Computed values

Formula & Space group & Case & Functional & Remark & a$_{iso}$(⁹¹Zr) [MHz] \\
\hline
monoclinic ZrO2 & P21/c & Mg on Zr's site next to N on O's site, charge 0, spin 1/2, on the O site with 3 Zr at a mean 2.09 Å, about C1 symmetry, nucleus: Zr with 6 O at 2.11 to 2.22 Å and 1 N at 2.24 Å, 2.24 Å from the atom with the most spin & PBEsol on HSE06 geometries & the isotropic part is numerically unsure by about 3 MHz; the isotropic part lacks core polarization & 12.6 \\